We ran PBEsol on η-AuSn4 [Ccce] (+1.6% uniaxial strain along [100]) (remark: doubtful) and found that its energy difference ΔE with respect to the unstrained lattice is 0.912 meV atom⁻¹.
When α-cristobalite silicon(IV) oxide [P41212] (+0.5% biaxial strain in the (001) plane) is calculated with r2SCAN, the energy difference ΔE with respect to the unstrained lattice is -0.094 meV atom⁻¹ and the mean biaxial stress (tension positive) is 0.288 GPa.
When monoclinic BaMgB2O5 [C2] (+0.5% biaxial strain in the (100) plane) is calculated with r2SCAN, the energy difference ΔE with respect to the unstrained lattice is 0.226 meV atom⁻¹ and the mean biaxial stress (tension positive) is 0.545 GPa.
When orthorhombic ordered Cd0.5Mg0.5S [Pmn21] (+2.4% uniaxial strain along [001], other dimensions held) is calculated with r2SCAN, the energy difference ΔE with respect to the unstrained lattice is 3.143 meV atom⁻¹ and the stress along the uniaxial loading direction (positive for tension) is 1.735 GPa.
When β-trisilicon tetranitride (+1.12% shear strain between [0001] and [1-100]) is calculated with LDA, the energy difference ΔE with respect to the unstrained lattice is 0.392 meV atom⁻¹ and the shear stress τ is 1.091 GPa.
When hexagonal SrMgAl4 [P6/mmm] (+1% uniaxial strain along [11-20]) is calculated with SCAN (remark: doubtful: the k-mesh, or the interpolation on it, may be too coarse), the energy difference ΔE with respect to the unstrained lattice is -0.173 meV atom⁻¹ and the stress along the uniaxial loading direction (positive for tension) is 0.169 GPa.
When rhombohedral ordered Mg0.5Zn0.5Se0.5Te0.5 [R3m] (+0.8% biaxial strain in the (0001) plane) is calculated with r2SCAN, the energy difference ΔE with respect to the unstrained lattice is 1.031 meV atom⁻¹ and the mean biaxial stress (tension positive) is 0.792 GPa.
When tetragonal AgPbSeF [P4/nmm] (-1.5% biaxial strain in the (001) plane, other dimensions held) is calculated with PBEsol, the energy difference ΔE with respect to the unstrained lattice is 4.641 meV atom⁻¹ and the mean biaxial stress (tension positive) is -2.638 GPa.
When rhombohedral ordered Mg0.5Zn0.5S0.5Se0.5 [R3m] (-0.8% biaxial strain in the (10-10) plane) is calculated with r2SCAN, the energy difference ΔE with respect to the unstrained lattice is 1.001 meV atom⁻¹ and the mean biaxial stress (tension positive) is -0.829 GPa.
When 2H-tungsten(IV) sulfide (+3% uniaxial strain along [11-20]) is calculated with GFN1-xTB (tight binding) (remark: doubtful: it relaxed to a cell whose proportions differ from the given one's by over 8%), the energy difference ΔE with respect to the unstrained lattice is 8.532 meV atom⁻¹ and the stress along the uniaxial loading direction (positive for tension) is 5.141 GPa.
We ran PBEsol on orthorhombic FeRu3Ga12 [Amm2] (+3.6% biaxial strain in the (001) plane) and found that its energy difference ΔE with respect to the unstrained lattice is 29.57 meV atom⁻¹ and its mean biaxial stress (tension positive) is 7.366 GPa.
We ran rVV10 on monoclinic Zr2PbGeS6Se2 [Cm] (+1% biaxial strain in the (100) plane, other dimensions held) and found that its energy difference ΔE with respect to the unstrained lattice is 1.390 meV atom⁻¹ and its mean biaxial stress (tension positive) is 0.892 GPa.